compound & space group & method & result \\
\hline
LiBaInO₃ & P2₁/m & DFT-r2SCAN & mh* (3° from c) 1.9 mₑ; hole effective mass along [010] 5.0 mₑ; valence-band hole effective mass at an angle of 3° to the reciprocal axis a* 8.7 mₑ \\
Zn₄(C₂O₄)(PO₄)₂·2H₂O & P2₁/c & r2SCAN+rVV10 & hole effective mass along a 2.3 mₑ; hole effective mass perpendicular to the ab plane 6.3 mₑ; hole effective mass along [010] 12 mₑ \\
Ca₂TiMoO₆ & P-1 & r2SCAN+U & hole mass 6° off [1−10] 3.0 mₑ; hole mass 4° off [110] 3.7 mₑ; c-axis hole effective mass 7.2 mₑ \\
Zn2VN3 & Cmc21 & DFT-r2SCAN & hole effective mass along a 0.69 mₑ; hole effective mass along [010] 1.7 mₑ; c-axis hole effective mass 2.4 mₑ \\
RbLiSnSe₃ & P2₁/m & r2SCAN+rVV10 & hole effective mass along [010] 0.38 mₑ; hole mass 2° off [101] 2.3 mₑ; hole mass 2° off [10−1] 16 mₑ \\
Ba2Pb(OH)6 & R-3 & r2SCAN+rVV10 & hole effective mass in the ab plane 7.8 mₑ; c-axis hole effective mass 1.6 mₑ \\
Rb3Ba2PuO6 & C2/m & DFT-r2SCAN & hole effective mass along [010] 4.9 mₑ; valence-band hole effective mass at an angle of 7° to the reciprocal axis a* 9.0 mₑ; mh* (7° from c) 31 mₑ \\
monoclinic Mg₂B₂O₅ & - & DFT-r2SCAN & hole band mass in a direction inclined at 12° to [100] 14 mₑ; mh at 12° to the (001) plane normal 16 mₑ; hole effective mass along [010] 44 mₑ \\
Li₂PtS₂ & Immm & DFT-r2SCAN & c-axis hole effective mass 0.78 mₑ; hole effective mass along [010] 1.0 mₑ; hole effective mass along a 1.1 mₑ \\
Sr₃Fe₃N₅ & P-1 & DFT-r2SCAN & hole mass 20° off [1−1−1] 1.7 mₑ; hole mass 14° off [111] 3.2 mₑ; hole effective mass at 20° from the b axis 3.9 mₑ \\
C5H6N4O & P21 & r2SCAN+rVV10 & hole band mass in a direction inclined at 3° to [100] 12 mₑ; hole effective mass along [010] 26 mₑ \\
LiGeBS4 & I-4 & DFT-r2SCAN & hole effective mass in the ab plane 1.2 mₑ; c-axis hole effective mass 0.71 mₑ \\
BaGaB₄O₈(OH)·H₂O & P-1 & DFT-r2SCAN & hole effective mass mh* at 16° from the b* axis 5.0 mₑ; mh* (4° from c) 8.4 mₑ; hole band mass in a direction inclined at 16° to [100] 23 mₑ \\
RbAcCuO₃ & C2/m & DFT-r2SCAN & hole effective mass along [010] 0.27 mₑ; hole effective mass along a 8.7 mₑ \\
Na₂LaYO₄ & P2/m & DFT-r2SCAN & mh* (5° from c) 0.87 mₑ; hole effective mass along [010] 2.0 mₑ; valence-band hole effective mass at an angle of 5° to the reciprocal axis a* 5.5 mₑ \\
C22H25NO5S & P1 & r2SCAN+rVV10 & hole band mass in a direction inclined at 17° to [100] 6.1 mₑ; hole effective mass at 18° from the b axis 23 mₑ \\
Y₂MgPdO₆ & P2₁/c & DFT-r2SCAN & hole effective mass along [010] 2.3 mₑ; hole band mass in a direction inclined at 10° to [100] 2.4 mₑ; mh at 10° to the (001) plane normal 3.3 mₑ \\
Cs₂Rb₅O₂Cl₃ & I4/mmm & r2SCAN+rVV10 & hole effective mass in the ab plane 1.0 mₑ \\
ScInGeBr₆ & P312 & r2SCAN+rVV10 & hole effective mass in the ab plane 1.1 mₑ; c-axis hole effective mass 3.3 mₑ \\
Na₃PdRh₃S₈ & R-3m & DFT-r2SCAN & hole effective mass in the ab plane 2.0 mₑ; c-axis hole effective mass 1.9 mₑ \\
CsNaPbF₆ & P312 & DFT-r2SCAN & hole effective mass in the ab plane 11 mₑ; c-axis hole effective mass 4.8 mₑ \\
PdBrF & R-3m & r2SCAN+rVV10 & hole effective mass in the ab plane 20 mₑ; c-axis hole effective mass 42 mₑ \\
CaWSbO6 & C2/c & r2SCAN+U & hole band mass in a direction inclined at 9° to [100] 4.4 mₑ; mh at 9° to the (001) plane normal 13 mₑ; hole effective mass along [010] 16 mₑ \\
RbLiCdO₂ & C2/m & DFT-r2SCAN & hole effective mass along [010] 1.1 mₑ; hole band mass in a direction inclined at 4° to [100] 4.9 mₑ; mh at 4° to the (001) plane normal 12 mₑ \\
Ca(SCN)2·2H2O & Pnma & r2SCAN+rVV10 & hole effective mass along [010] 0.78 mₑ; hole effective mass along a 21 mₑ; c-axis hole effective mass 46 mₑ \\
CsRb₂Pb₂F₇ & C2/m & DFT-r2SCAN & hole effective mass along a 0.59 mₑ; hole effective mass along [010] 0.61 mₑ; hole effective mass perpendicular to the ab plane 11 mₑ \\
CaFe₂Cl₆ & C2/m & r2SCAN+U+rVV10 & hole effective mass along a 3.0 mₑ; hole effective mass along [010] 12 mₑ \\
Rb2SmInI6 & R3 & r2SCAN+rVV10 & hole effective mass in the ab plane 0.99 mₑ; c-axis hole effective mass 1.6 mₑ \\
SnGeO3 & C2/c & DFT-r2SCAN & mh* (15° from c) 0.76 mₑ; hole effective mass along [010] 1.3 mₑ; valence-band hole effective mass at an angle of 15° to the reciprocal axis a* 1.4 mₑ \\
Na2NiMn2O6 & C2/m & r2SCAN+U & hole effective mass along [010] 4.6 mₑ; hole effective mass along a 6.2 mₑ \\
LaAlWO6 & P312 & DFT-r2SCAN & hole effective mass in the ab plane 6.8 mₑ; c-axis hole effective mass 2.1 mₑ \\
CuH₄P₂O₆ & P2₁/c & DFT-r2SCAN & hole effective mass along [010] 2.4 mₑ; c-axis hole effective mass 8.3 mₑ \\